First-principles data

According to PBEsol, Li2MgSe4Sn (I-4) has an ε_s of 8.0.
At the HSE06 level, Ag3La2Sc (P4/mmm) shows a lowest optical phonon frequency at Γ (imaginary shown as negative) of 54.14 1/cm.
At the r2SCAN level, ordered Hg0.25Mg0.75S0.75Se0.25 (R3m) shows a volume of 24.4 Å³ per atom.
At the HSE06 level, CuGa2AsS2 (I-4m2) (-1% uniaxial strain along [100]) shows a lowest optical phonon frequency at Γ (imaginary shown as negative) of 74.17 1/cm.
According to PBEsol, LaO12Ta2Y4 (Cm) has a bulk modulus B_0 of 159 GPa.
At the r2SCAN+SOC level, AgCa2Rh2 (C2/m) shows a volume of 21.0 Å³ per atom.
According to PBEsol, AlC2CsO6 (R-3) has an ε_s of 6.4.
At the PET-OMat-S (machine-learned potential) level, Ba2Rh2Zn (Immm) shows a bulk modulus B_0 of 40 GPa.
At the PBEsol level, Al3AsGaN3 (Pm) shows a volume of 13.1 Å³ per atom.
According to PET-MAD-S 1.6 (machine-learned potential), Cd2Si2Y (I4/mmm) (remark: without LO-TO splitting) has a highest phonon wavenumber at q = 0 (without LO–TO splitting) of 430 1/cm.
According to r2SCAN, CuInPdY (F-43m) (at the lattice parameters of YPtPdIn) (remark: without LO-TO splitting) has a highest phonon wavenumber at q = 0 (without LO–TO splitting) of 171 1/cm.
According to PET-OMat-S (machine-learned potential), LiPZn (P4/nmm) has a bulk modulus B_0 of 50 GPa.
According to LDA (VWN), As2Mo (C2/m) has a DOS within ~0.2 eV of E_F of 0.373 states/eV per atom.
At the PBEsol level, GeNbPd (P6_3/mmc) shows an elastic stiffness coefficient c33 of 256.6 GPa, an elastic stiffness coefficient c44 of 59.95 GPa, a ħω_p (directional average) of 3.136 eV, a basal-plane Drude plasma energy ħω_p of 3.003 eV, an unscreened plasma frequency along c of 3.387 eV and a ρ_0λ averaged over transport directions of 16.71 10⁻¹⁶ Ω m².
At the HSE03 level, PtAgCu3 (R3m) shows a calculated energy band gap of 0.00 eV.
According to r2SCAN, GaNiTi2 (P4/mmm) (at the lattice parameters of Sc2NiGa) has a ρ_0λ averaged over transport directions of 13.77 10⁻¹⁶ Ω m², a ρ_0λ within the basal plane of 11.79 10⁻¹⁶ Ω m² and a ρλ along the c-axis of 20.69 10⁻¹⁶ Ω m².